Simulation summary

* rhombohedral ZrHfCN (space group #160), ε_biax = -2.4% in the (10-10) plane: CHGNet 0.3.0 (machine-learned potential) mean atomic volume 12.1 Å3/atom
* orthorhombic NbW2TiSi4 (space group #25), [010] axis strained uniaxially by +1%: rev-vdW-DF2 mean atomic volume 15.1 Å3/atom
* monoclinic Zn2Hg2S3Se (space group #6): Stillinger-Weber (force field) mean atomic volume 23.1 Å3/atom
* monoclinic NiCoGeSi (space group #4), ε_biax = -0.5% in the (100) plane: PET-OMat-S (machine-learned potential) mean atomic volume 11.9 Å3/atom
* PtCu4Al2 (space group R3m), -1.6% uniaxial strain along [0001]: DFT (PBE) mean atomic volume 13.5 Å3/atom
* orthorhombic Ni5PdGeSi5 (space group #25): MACE-MPA-0 (machine-learned potential) (remark: doubtful) mean atomic volume 12.3 Å3/atom
* orthorhombic Au3La2Sb (space group #25), ε_biax = +0.5% in the (001) plane: PET-MAD-S 1.6 (machine-learned potential) mean atomic volume 25.7 Å3/atom
* Ge2Sb2Te5 (space group Cm): DFT (PBEsol) mean atomic volume 29.7 Å3/atom
* Mn2Co4SiSb (space group R-3m): rVV10 mean atomic volume 12.6 Å3/atom
* GeC (space group P-6m2): rev-vdW-DF2 mean atomic volume 11.3 Å3/atom
* orthorhombic MoTaTi2Si4 (space group #25): DFT (PBE) mean atomic volume 15.1 Å3/atom
* tetragonal SnCuBaS4 (space group #107): revPBE mean atomic volume 25.7 Å3/atom
* monoclinic Al2Sc5Sb7 (space group #12): DFT (r2SCAN) mean atomic volume 25.3 Å3/atom
* tetragonal Sn2HfSr3O9 (space group #123): DFT (r2SCAN) mean atomic volume 13.6 Å3/atom
* rhombohedral zinc silicon nitride (ZnSiN2) (space group #160), ε_biax = +1.2% in the (0001) plane: DFT (PBEsol) mean atomic volume 10.6 Å3/atom
* orthorhombic VTi2HfO8 (space group #47), [001] axis strained uniaxially by -1%: DFT (PBE) mean atomic volume 11.0 Å3/atom